fifth transition state in the aqueous cleavage of the In-P bond of In(OH)2(H2O)-PH2 (a cluster model of InP) by acetic acid, 3 further explicit waters, etchant at 1 mol/L, a path on which the metal first binds the new group; at this point: In-P breaks; B3LYP-D4/C-PCM; indium–phosphorus separation along the bond to the leaving group: 3.770 angstrom; unsigned wavenumber of the imaginary mode: 42 cm-1
third oxidation transition state of the In-P bond in the InP model cluster In(OH)$_{2}$(H$_{2}$O)-PH$_{2}$ with aqueous H$_{2}$O$_{2}$, 4 further explicit waters, etchant at 1 mol/L, multistep oxidation; at this point: In-P breaks; B3LYP-D4/C-PCM; indium–phosphorus separation along the bond to the leaving group: 3.495 angstrom; unsigned wavenumber of the imaginary mode: 40 cm-1